* Rh₂LaGeP in I4mm, #107: BEEF-vdW density of states within about 0.2 eV of the Fermi level 0.675 states/eV per atom
* LuNi4Sn in F-43m: rMS-RPBEl density of states within about 0.2 eV of the Fermi level 0.796 states/eV per atom
* Cu₃Ti in P4/mmm, #123: DFT-HSE06 density of states within about 0.2 eV of the Fermi level 0.567 states/eV per atom, mean Fermi velocity 5.163 10⁵ m/s
* Y₂S in P4/nmm, #129: DFT-r2SCAN density of states within about 0.2 eV of the Fermi level 0.687 states/eV per atom, Drude plasma energy (mean over directions) 2.729 eV, Drude plasma energy (in the basal plane) 2.717 eV, Drude plasma energy (along c) 2.754 eV, resistivity times mean free path, ρλ (mean over directions) 26.92 10⁻¹⁶ Ω m², resistivity times mean free path, ρλ (in the basal plane) 27.39 10⁻¹⁶ Ω m²
* WIr4Al3 in P4/mmm, on the lattice of WCu4Al3: HSE12+SOC (remark: doubtful: it relaxed to a cell whose proportions differ from the given one's by over 8%) density of states within about 0.2 eV of the Fermi level 0.105 states/eV per atom
* TiB in I4₁/amd, #141: DFT-r2SCAN density of states within about 0.2 eV of the Fermi level 0.477 states/eV per atom
* In₄NAs₃ in P3m1, #156: DFT-HSE06 density of states within about 0.2 eV of the Fermi level 0.052 states/eV per atom
* Al₃NiCoRu in P4mm, #99, +2% biaxial strain in (110), no Poisson relaxation: DFT-PBEsol density of states within about 0.2 eV of the Fermi level 0.419 states/eV per atom, energy relative to the unstrained cell 13.46 meV/atom, mean in-plane stress, positive in tension 8.444 GPa
* InZrSc in I4mm, #107: DFT-r2SCAN density of states within about 0.2 eV of the Fermi level 0.656 states/eV per atom, mean Fermi velocity 3.556 10⁵ m/s, Drude plasma energy (mean over directions) 3.724 eV, Drude plasma energy (in the basal plane) 4.315 eV, Drude plasma energy (along c) 2.090 eV, resistivity times mean free path, ρλ (mean over directions) 16.43 10⁻¹⁶ Ω m²
* Ga₂Ag₂S₃Se in R3m, #160: r²SCAN+rVV10 density of states within about 0.2 eV of the Fermi level 0.357 states/eV per atom
* HfCo₂Si₂ in I4/mmm, #139, biaxially strained by +1% in the (110) plane: LAK density of states within about 0.2 eV of the Fermi level 0.389 states/eV per atom
* HfTiGe2 in P2/m: GAM density of states within about 0.2 eV of the Fermi level 0.495 states/eV per atom, mean Fermi velocity 3.854 10⁵ m/s, Drude plasma energy (mean over directions) 4.303 eV, resistivity times mean free path, ρλ (mean over directions) 14.42 10⁻¹⁶ Ω m²
* MoWSi₂C₄ in P3m1, #156, under uniaxial strain of +2% in the [0001] direction, other dimensions fixed: WC density of states within about 0.2 eV of the Fermi level 0.418 states/eV per atom
* Nb₄C₂SeSTe₂ in Cm, #8, biaxially strained by +0.5% in the (100) plane: vdW-DF-C09 density of states within about 0.2 eV of the Fermi level 0.182 states/eV per atom
* Nb₂TiSi₂C₅ in P3m1, #156, at the lattice parameters of ZrNb₂Si₂C₅: DFT-r2SCAN density of states within about 0.2 eV of the Fermi level 0.369 states/eV per atom
* GaPd₄ in Cmmm, #65, at the lattice parameters of Pd₄Si: DFT-HSE06 density of states within about 0.2 eV of the Fermi level 0.335 states/eV per atom
* Zr₂NaAsTe₂ in R-3m, #166: HISS density of states within about 0.2 eV of the Fermi level 0.226 states/eV per atom
* TaTiSi₂ in Pmc2₁, #26: vdW-DF3-opt1 density of states within about 0.2 eV of the Fermi level 0.533 states/eV per atom
* Ir₃Mg₂Sb in P-3m1, #164: DFT (LDA) (remark: doubtful: the average over energy may be far from the value at the Fermi level itself, and can even change the other way) density of states within about 0.2 eV of the Fermi level 0.491 states/eV per atom
* D019 Ir₃Mo: DFT (LDA) density of states within about 0.2 eV of the Fermi level 0.599 states/eV per atom
* Sr3InO in Pm-3m, +2% biaxial strain in the (001) plane, other dimensions held: AM05 density of states within about 0.2 eV of the Fermi level 0.920 states/eV per atom, energy relative to the unstrained cell 4.972 meV/atom, mean in-plane stress, positive in tension 1.503 GPa
* NiV₂Si₂ in P4/mbm, #127, at the lattice parameters of Ti₂NiSi₂: DFT-HSE06 density of states within about 0.2 eV of the Fermi level 0.511 states/eV per atom
* Au₂V₄CN in P-3m1, #164: N12 density of states within about 0.2 eV of the Fermi level 0.624 states/eV per atom
* AlGa₃N₂Sb₂ in P3m1, #156: rVV10 density of states within about 0.2 eV of the Fermi level 0.253 states/eV per atom